Calculated properties

t-tellurium, interstitial Na atom (Na(i))
functional: r2SCAN+rVV10 with HSE06 band edges + a hydrogenic model with r2SCAN's band mass
remark: an unsure finite-size correction; a lower state may be missing; spin-orbit coupling matters here, and is left out; this method missed its lab check
transition level above valence band (+1/0): 0.61 eV
transition level below conduction band (+1/0): 0.00 eV

GaAl7N8 (space group Cm), interstitial Zn, an ordered alloy
functional: HSE
remark: a lower state may be missing; the host's gap may be too narrow; this method missed its lab check
transition level above valence band (+2/0): 3.80 eV
transition level below conduction band (+2/0): 1.43 eV

In on Sn's site beside a vacancy of S in free-standing monolayer 1T-SnS2
functional: r2SCAN+rVV10
remark: such values missed their lab check
transition level above valence band (+1/0): 1.39 eV
transition level below conduction band (+1/0): 0.57 eV
transition level relative to the vacuum level (+1/0): -5.73 eV
transition level above valence band (0/-1): 1.80 eV
transition level below conduction band (0/-1): 0.15 eV
transition level relative to the vacuum level (0/-1): -5.31 eV

1T-HfS2 (space group P-3m1), Mg on Hf's site
functional: HSE
transition level above valence band (0/-2): 0.51 eV
transition level below conduction band (0/-2): 1.33 eV

monoclinic HfO2, Tc substitutional on Hf, total magnetic moment 0 μB for q = +3 and 1 μB for q = +2
functional: DD-r2SCAN
remark: the host itself traps this carrier about as well
transition level above valence band (+3/+2): 0.68 eV
transition level below conduction band (+3/+2): 5.90 eV

β-silicon nitride, interstitial Rh atom (Rh(i)), total spin moment of 1 μB in the +2 charge state and 2 μB in the +1 charge state
functional: HSE
transition level above valence band (+2/+1): 0.58 eV
transition level below conduction band (+2/+1): 5.19 eV

ScAl7N8 (space group Cm), P on N's site, an ordered alloy, on the 2a site with 4 Al neighbours at a mean 1.94 Å
functional: r2SCAN with HSE06 band edges + a polaron self-interaction correction
remark: may be too deep; the host's gap may be too narrow
transition level above valence band (+1/0): 1.24 eV
transition level below conduction band (+1/0): 4.10 eV

monoclinic gallium oxide, vacancy–Sn complex (Vac(Ga)–Sn(Ga)), lowest-energy configuration for each charge state
functional: DD-r2SCAN
remark: its two charges lie on unlike sites or axes; not checked against measurements
transition level above valence band (0/-2): 2.66 eV
pressure coefficient of the transition level's height above the valence band (0/-2): 15 meV/GPa
pressure coefficient of the transition level's depth below the conduction band (0/-2): 30 meV/GPa

hexagonal lanthanum oxide (space group P-3m1), substitutional vanadium impurity at the La site, lowest-energy configuration for each charge state
functional: r²SCAN
remark: not checked against measurements
transition level above valence band (+1/0): 2.56 eV
pressure coefficient of the transition level's height above the valence band (+1/0): -19 meV/GPa
pressure coefficient of the transition level's depth below the conduction band (+1/0): 21 meV/GPa

extra Ru atom in amorphous sp²-bonded BN, averaged over the lowest-energy site in each cell
functional: r2SCAN+rVV10 on r2SCAN geometries
remark: not checked against measurements; the glass is a bond-switching model; inside a band
transition level above valence band (+2/+1): -0.04 eV

rutile TiO2 (space group P42/mnm), B on O's site
functional: DD-RSH-CAM
remark: an unsure finite-size correction
transition level above valence band (+5/+4): 3.49 eV
transition level below conduction band (+5/+4): 0.59 eV

2H-tungsten disulfide (space group P6_3/mmc), interstitial Cr atom (Cr(i))
functional: HSE
remark: a lower state may be missing; less sure for a partly filled d or f shell; a charge may not be stable; this method missed its lab check
transition level above valence band (+2/+1): 0.12 eV
transition level below conduction band (+2/+1): 1.47 eV

HZO (HfZrO4) (space group P-1), substitutional N impurity at the O site (N(O)), ordered alloy, 2i site coordinated by 1 Hf, 2 Zr and 1 O, mean distance 2.20 Å
functional: DD-RSH-CAM
remark: an unsure finite-size correction; this method missed its lab check
transition level above valence band (+5/+4): 1.43 eV
transition level below conduction band (+5/+4): 5.08 eV

wurtzite gallium nitride (space group P6_3mc), H–vacancy complex (H(i)–Vac(Ga)), total spin moment of 1 μB in the +1 charge state and 2 μB in the 0 charge state
functional: DD-r2SCAN
remark: the spin is unsure; may be a broken-symmetry spin state
transition level above valence band (+1/0): 0.99 eV
transition level below conduction band (+1/0): 2.70 eV

alpha-tellurium dioxide, substitutional N impurity at the O site (N(O))
functional: DD-RSH-CAM
remark: an unsure finite-size correction; the host's gap may be too wide; this method missed its lab check
transition level above valence band (+5/+2): 1.66 eV
transition level below conduction band (+5/+2): 3.27 eV

sinoite (disilicon dinitride oxide), substitutional Nb impurity at the Si site (Nb(Si))
functional: G0W0@r2SCAN + r2SCAN relaxation energies
remark: less sure for a partly filled d or f shell; the host's gap may be too narrow; not converged with the cell's size; not checked against measurements
transition level above valence band (+1/0): 3.69 eV

diamond-cubic germanium, substitutional Rh (Rh(Ge)), total spin moment of 1 μB in the 0 charge state and 0 μB in the -1 charge state
functional: DD-r2SCAN
transition level above valence band (0/-1): 0.46 eV
transition level below conduction band (0/-1): 0.25 eV

3C-silicon carbide, substitutional Co impurity at the C site (Co(C))
functional: DD-RSH-CAM + a hydrogenic model with r2SCAN's band mass
remark: less sure for a partly filled d or f shell; a lower state may be missing; this method missed its lab check
transition level above valence band (+1/0): 2.40 eV
transition level below conduction band (+1/0): 0.04 eV

bromellite (beryllium oxide), substitutional As impurity at the O site (As(O))
functional: DD-RSH-CAM
remark: an unsure finite-size correction; the host's gap may be too wide; this method missed its lab check
transition level above valence band (+5/+2): 3.68 eV
transition level below conduction band (+5/+2): 7.99 eV

2H-tungsten diselenide (space group P6_3/mmc), substitutional Ti impurity at the W site (Ti(W))
functional: r2SCAN+rVV10 with HSE06 band edges
remark: less sure for a partly filled d or f shell; a lower state may be missing; this method missed its lab check
transition level above valence band (0/-1): 0.35 eV
transition level below conduction band (0/-1): 1.16 eV

cubic boron arsenide, substitutional H impurity at the As site (H(As))
functional: DD-RSH-CAM
transition level above valence band (+1/0): 0.40 eV
transition level below conduction band (+1/0): 1.40 eV
transition level above valence band (0/-1): 1.10 eV
transition level below conduction band (0/-1): 0.69 eV

N on O's site in free-standing monolayer BiOCl
functional: r2SCAN+rVV10+SOC
remark: one charge is never the lowest in HSE06 (negative U); such values missed their lab check
transition level above valence band (+2/+1): 0.97 eV
transition level below conduction band (+2/+1): 1.88 eV
transition level relative to the vacuum level (+2/+1): -6.77 eV
transition level above valence band (+1/0): 0.43 eV
transition level below conduction band (+1/0): 2.41 eV
transition level relative to the vacuum level (+1/0): -7.30 eV

zinc-blende InP (space group F-43m), interstitial Au
functional: HSE06 + a hydrogenic model with r2SCAN's band mass
remark: a lower state may be missing; spin-orbit coupling matters here, and is left out; less sure for a partly filled d or f shell; this method missed its lab check
transition level above valence band (+1/0): 1.42 eV
transition level below conduction band (+1/0): 0.00 eV

an extra Ru atom in amorphous SiOₓ with x = 1.5, mean over cells' lowest sites
functional: PBEsol on r2SCAN geometries
remark: not checked against measurements; the glass is a bond-switching model
transition level above valence band (+1/0): 0.19 eV
transition level above valence band (0/-1): 2.27 eV